Simulation summary

Ta-doped Mo(100) (one substitutional dopant, site 3.0 Å below the surface); r2SCAN+rVV10 on rescaled rev-vdW-DF2 geometries (remark: the same calculation in rev-vdW-DF2 missed its lab check on pure metals); energy to replace one molybdenum atom with tantalum using the elemental solids as reservoirs -0.56 eV; E_seg (vs. equivalent site 4.6 Å deep, negative when this site is preferred) -0.20 eV
bare GaN(10-10) slab, etch step *Ga + *NH2 + HF(g) → *Ga-F + NH3(g) (HF turning NH2 into NH3; once the site has reacted with 2 HF), 0.99 nm² surface cell; r2SCAN+rVV10 (remark: not checked against measurements; a better way to the gas may need less); effective barrier (largest energy rise from an earlier to a later state along the pathway, including desorption) 2.88 eV
SiCl4 adsorbed on α-cristobalite SiO2(101) with 4.9 NH2 per nm², coverage 0.61 per nm², intact; rev-vdW-DF2//r2SCAN+rVV10 (remark: not checked against measurements; the surface is metastable, as it has a lower form); adsorption energy (negative if bound) -0.46 eV
gaseous OsS, name: osmium monosulfide; CCSD(T)//ωB97X-D3(BJ) (remark: not checked against measurements; a ground state's spin is unsure); IP_ad 8.32 eV
electron-induced dipolar dissociation of gaseous CrOCl4 into Cl⁻ and CrOCl3⁺; PBE0-D3(BJ)//ωB97X-D3(BJ) (remark: not checked against measurements; the double hybrid and the other functionals disagree); thermodynamic threshold energy at 0 K 7.28 eV
β-Si3N4(0001) with 6.0 OH and 6.0 NH per nm², bis(cyclopentadienyl)dihydridomolybdenum adsorbed, 1.50 nm² cell; transition-state theory on r2SCAN+rVV10 (remark: not checked against measurements; the slab has a lower form); molecular desorption activation energy from the local Arrhenius slope at 250 °C 0.74 eV; log10 of the attempt frequency for molecular desorption in s⁻¹ at 250 °C 17.2; decadic logarithm of the molecular desorption rate constant in s⁻¹ at 150 °C 8.5; decadic logarithm of the molecular desorption rate constant in s⁻¹ at 250 °C 10.2; decadic logarithm of the molecular desorption rate constant in s⁻¹ at 350 °C 11.3; decadic logarithm of the molecular desorption rate constant in s⁻¹ at 450 °C 12.1
H/Cu(111) adlayer system with atomic H, surface cell area 0.9 nm²; optB88-vdW//rev-vdW-DF2; mean energy of formation per adsorbate from H2(g) at 15.5 per nm² -0.11 eV; mean energy of formation per adsorbate from H2(g) at 17.7 per nm² -0.07 eV
amorphous In-Ga-Zn oxide (In:Ga:Zn = 1:2:1), Ga atom (bonded to 4 O; 2.55 Å from the defect) at an O vacancy holding two H (charge +2; as one H on metal and a hydroxyl; the missing O was bonded to 1 In, 2 Ga and 1 Zn; nearest metals Ga at 1.7 Å, Ga at 2.2 Å, In at 2.4 Å, Zn at 2.5 Å and Zn at 3.6 Å); r²SCAN (remark: such values missed their lab check; a learned potential made the glass; the sign means little, as η is near 1); ⁷¹Ga quadrupole coupling constant (C_Q) 18.7 MHz; EFG asymmetry parameter η 0.91
the gas-phase reaction Hf(NMe2)4 → Hf(NMe2)3 + NMe2; a collision-limit estimate on ωB97M-V//PBE0-D3(BJ) (remark: not checked against measurements); upper limit of log10 k∞ (k∞ in s⁻¹) at 200 °C -24.1; upper limit of log10 k∞ (k∞ in s⁻¹) at 300 °C -16.5; upper limit of log10 k∞ (k∞ in s⁻¹) at 400 °C -11.2
diamond cubic Si [Fd-3m, no. 227], Zn_{i}, charge +1, spin 1/2, about Td symmetry, nucleus: Si with 4 Si at 2.35 to 2.36 Å, 9.73 Å from the atom with the most spin, mean of 12 alike; r2SCAN on HSE06 geometries (remark: probably depends on the cell's size; the isotropic part lacks core polarization); Si-29 contact hyperfine constant -3.00 MHz; anisotropic ²⁹Si hyperfine constant b (A∥ = a + 2b) -0.32 MHz
Cu2O(100) with 5.6 bridging OH/nm² (model of native copper oxide), reaction Ru(EtCp)2 → C14H17Ru* + H* (by C-H scission; Ru(EtCp)2 = bis(ethylcyclopentadienyl)ruthenium) at a full inhibitor layer of butylphosphonic acid (bound by BuPO3H2 + OH* → PC4H10O3* + H2O; 5.6 per nm²), less one molecule per cell,, lateral cell area 1.43 nm², under 10 Pa of gas; transition-state theory on r2SCAN+rVV10 (remark: not checked against measurements; a surface atom is drawn up, over an unknown barrier; from a constrained structure, not a true saddle; the final products' energy is unknown; the reference layer relaxed to a lower form; with estimated vibrations); log10 of net reaction events per site per second at 150 °C, disregarding competing reactions -32.4; log10 of net reaction events per site per second at 250 °C, disregarding competing reactions -26.3; log10 of net reaction events per site per second at 350 °C, disregarding competing reactions -22.1
amorphous In-Ga-Zn oxide (In:Ga:Zn = 1:3:2), O atom (bonded to 2 Ga and 1 Zn; 2.51 Å from the defect) at an O vacancy holding two H (charge 0; as two H on metals; the missing O was bonded to 1 In, 1 Ga and 2 Zn; nearest metals Zn at 1.7 Å, Ga at 1.9 Å, Zn at 2.3 Å, In at 2.4 Å and Zn at 3.5 Å); r²SCAN (remark: such values missed their lab check; a learned potential made the glass); oxygen-17 quadrupolar coupling C_Q 4.11 MHz; EFG asymmetry parameter η 0.36
dissociation of adsorbed NO into adsorbed N and O on Si-terminated Mo5Si3(110); rev-vdW-DF2 (remark: not checked against measurements); reaction energy relative to isolated adsorbed species, without coadsorbate interactions -2.70 eV
surface decomposition of SiCl2F* to SiCl2* + F* on the Si termination of TiSi2(111) in the C54 phase; optB88-vdW//rev-vdW-DF2 (remark: the same calculation in rev-vdW-DF2 missed its lab check); energy barrier for the surface reaction from the adsorbed initial state 0.46 eV
CH2NH(ads) on TiN(100) with N/Ti termination; rev-vdW-DF2 (remark: this method missed its lab check on binding energies); ΔG of adsorption at 200 °C and a pressure of 10 Pa, harmonic adsorbate model 0.17 eV; ΔG of adsorption at 300 °C and a pressure of 10 Pa, harmonic adsorbate model 0.41 eV; ΔG of adsorption at 400 °C and a pressure of 10 Pa, harmonic adsorbate model 0.65 eV
monoclinic (P21/c) ZrO2 with Lu on 12.5% of the cation sites and Nb on 12.5% of the cation sites, stress-free, one quasi-random Zr24Lu4Nb4O64 cell; PBEsol (remark: not checked against measurements); ε∞ (mean) 5.43
an isolated pair of neutral Ca and Ir atoms, lowest electronic state found, relative to the separate atoms; scalar-relativistic LDA (remark: not checked against measurements); energy relative to the separated atoms at R = 0.3 Å 8747.8 eV; energy relative to the separated atoms at R = 0.35 Å 5858.6 eV; energy relative to the separated atoms at R = 0.4 Å 4028.2 eV; energy relative to the separated atoms at R = 0.45 Å 2830.6 eV; energy relative to the separated atoms at R = 0.5 Å 2038.9 eV; energy relative to the separated atoms at R = 0.6 Å 1128.2 eV
amorphous In-Ga mixed oxide with a molar In-to-Ga ratio of 3:1, O atom (neighbours In at 2.08 Å (which has 5 O), In at 2.17 Å (5 O), In at 2.20 Å (6 O), In at 2.43 Å (6 O); 2.42 Å from the defect) at interstitial H (charge -1; as H on metal; nearest metals In at 1.8 Å, In at 1.9 Å, Ga at 2.8 Å, Ga at 3.0 Å and Ga at 3.7 Å); r²SCAN (remark: not checked against measurements; a learned potential made the glass; usually not the lowest form at this charge; without the cell's charged background, about 0.2 eV higher per unit of positive charge; with the core hole its sign may differ); initial-state O 1s core-level binding energy shift relative to the O average in the defect-free film -0.32 eV; initial-state O 1s core-level shift (CLS) from the same atom's binding energy in the pristine structure -0.73 eV
Pb2ZrTiO6 [R3m], interstitial Zn; HSE06 (remark: a lower state may be missing; a further charge may be stable; this method missed its lab check); most positive stable charge state 2 e; lowest thermodynamically stable charge state 0.00 e
zinc-blende GaAs [F-43m, no. 216], I_{As}, at the chemical-potential limit giving the lowest formation energy, Δμ(I) = -1.06 eV, Δμ(As) = -0.9 eV (elemental references); r2SCAN with HSE06 band edges + a hydrogenic model with r2SCAN's band mass (remark: not converged with the cell's size; not checked against measurements); E_f(q = +1, EF = E_VBM) 1.95 eV; E_f(q = 0, EF = E_VBM) 3.30 eV
polar orthorhombic (Pca21) ZrO2, (001) film at +2% biaxial strain; r2SCAN+rVV10; volume per cation 34.86 Å³; mean polar displacement of the anions from their fluorite sites 0.263 Å; σ∥ (mean in-plane stress, tensile positive) 8.1 GPa
IrF6(ads) on IrAl(110) with Al/Ir termination; r2SCAN+rVV10//rev-vdW-DF2 (remark: the same calculation in rev-vdW-DF2 missed its lab check; the surface itself rearranges; some starts fell apart, so it may be short-lived); adsorption energy E_ads (negative = bound) -4.55 eV; energy of formation from Ir(s), HF(g) and H2(g) 1.35 eV
solid C8H18Cl4Si2 (SMILES CC(C)(C)[Si](Cl)(Cl)[Si](Cl)(Cl)C(C)(C)C), molecular crystal, SG P-1, 1 f.u./primitive cell; rev-vdW-DF2 (remark: this method missed its lab check on differences between like compounds); zero-point energy difference (gas − solid) -1.9 kJ/mol
reaction 3/13 Al3Ti(s) + Ti(CH3)Cl3(g) → 9/13 AlCl3(s) + TiC(s) + 3/13 TiCl4(g) + 3/2 H2(g); r2SCAN+rVV10//rev-vdW-DF2 (remark: this method missed its lab check, putting depositions too far uphill); ΔE_elec of reaction -1.63 eV; reaction free energy ΔG(T = 200 °C, pi = 1 bar for each gas) -1.82 eV; reaction free energy ΔG(T = 300 °C, pi = 1 bar for each gas) -1.81 eV; reaction free energy ΔG(T = 400 °C, pi = 1 bar for each gas) -1.81 eV
rhombohedral GeTe, Mn_{i}; r2SCAN+rVV10; d_min(Mn–Te), q = +2 2.69 Å; d_min(Mn–Te), q = +1 2.70 Å
hydroxylated w-ZnO(0001) with a bridging OH coverage of 5.6 nm⁻², B atom (in BCl; bonded to Cl, and to 2 O of the surface) of reacted BCl3 (split into BCl (on O) and 2 × Cl (on Zn)), coverage = 0.92/nm2; r2SCAN ΔSCF on r2SCAN+rVV10 geometries (remark: its lab check passed, but had no case like this; the slab has an unscreened polarization field; the slab's own field lowers the top's lines by roughly 0.2 eV against the substrate's; other products may be lower); B 1s core ionization energy (relative to the vacuum level of the surface with no adsorbate, calibrated using one experimental peak) 195.81 eV
polar orthorhombic ZrO2 (space group 29) with cation-site Ca at 3.12% and compensating O vacancies on 1.56% of the O sublattice, εxx = εyy = +1% referred to the polar phase's (111) plane, this phase's own lowest-energy orientation, one SQS realization, Zr31CaO63; HSE06 on r2SCAN+rVV10 geometries (remark: not checked against measurements); computed electronic band gap (counting any defect levels) 5.01 eV
the (102)[010] symmetric tilt grain boundary in rutile TiO2; PBEsol (remark: not checked against measurements; may depend on the cell's size); work of separation 1.68 J/m2
Al(N(CH3)2)Cl surface species on NiAl(110) whose outermost layer consists of Al and Ni atoms; rev-vdW-DF2; q_ads (Bader) 0.20 e; work function change upon adsorption at one adsorbate per 0.94 nm² -0.23 eV; highest adsorbate normal-mode frequency (harmonic approximation) 2979 1/cm
amorphous In-Ga-Zn-O (In:Ga:Zn = 2:3:1), Ga atom (with a share of the trapped electrons; neighbours O at 1.91, 1.98, 1.98 and 2.03 Å; nearest metal In at 2.83 Å; 3.22 Å from the defect) at interstitial H (charge -1; as a hydroxyl; nearest metals Ga at 2.5 Å, Ga at 2.6 Å, Ga at 2.6 Å, In at 2.9 Å and In at 2.9 Å); LAK ΔSCF on r2SCAN geometries (remark: not checked against measurements; a learned potential made the glass; it may ionize in a larger cell; metals trap two of the electrons, and in HSE06 such forms are almost never as stable as charge +1; without the cell's charged background, about 0.2 eV higher per unit of positive charge); Ga 2p core-level binding energy shift relative to the Ga average in the defect-free film -0.47 eV
gas-phase reaction e + MoO2FCl → MoO2Cl + F⁺ + 2e; CCSD(T)//ωB97X-D3(BJ) (remark: not checked against measurements; some of this molecule's thresholds have a large triples correction); thermodynamic threshold energy at 0 K 22.87 eV
amorphous In-Ga-Zn-O (In:Ga:Zn = 5:1:6), O atom (bonded to 3 In and 1 Zn; to 2 In and 1 Zn without the defect; 2.79 Å from the defect) at interstitial H (charge -1; as a hydroxyl; nearest metals Zn at 2.1 Å, In at 2.4 Å, Zn at 2.5 Å, Zn at 2.6 Å and Zn at 2.9 Å); LAK on r2SCAN geometries (remark: such values missed their lab check; a learned potential made the glass; the structure isn't a minimum in HSE06; it may ionize in a larger cell; metals trap two of the electrons, and in HSE06 such forms are almost never as stable as charge +1; includes a lasting rearrangement of the glass); oxygen-17 quadrupolar coupling C_Q -1.41 MHz